Formula  Space group  Case  Theory  Theoretical E_gap (HOMO-LUMO) [eV]
HfS₃SeSn  Imm2  phosphorus on the sulfur site (site 1 of 3), 1/12 substitution  TM  0.000
pyrite-type palladium diselenide  -  lead on the palladium site, x_Pb = 12.5%  HSE06 hybrid DFT  0.000
Al₅GeIn₂Sb₆  P1  widely separated impurity pair  HSE06 hybrid DFT  0.000
PtS  P42/m  Si substituting for S, 12.5% Si  WC  0.031